Simulation summary

Crystal, Space group, Functional, Result
monoclinic HfTe₆Ti, Pm, rVV10, average DOS within approximately ±0.4 eV of the Fermi level 0.366 states/eV per atom; modulus of rigidity (Hill average) 15.27 GPa; VRH-averaged elastic modulus E 40.00 GPa; maximum phonon frequency at Γ (simulation cell) 234.3 cm-1; ΔE_mix vs. P21/m HfTe₃ and P21/m TiTe₃ 4.351 meV atom⁻¹; Hill-averaged Poisson ratio 0.309
orthorhombic NbRu₅, Cmmm, PBEsol, average DOS within approximately ±0.4 eV of the Fermi level 1.034 states/eV per atom; modulus of rigidity (Hill average) 144.6 GPa; VRH-averaged elastic modulus E 374.2 GPa; maximum phonon frequency at Γ (simulation cell) 237.8 cm-1; Hill-averaged Poisson ratio 0.294; longitudinal wave velocity of the polycrystalline aggregate 6.484 km s⁻¹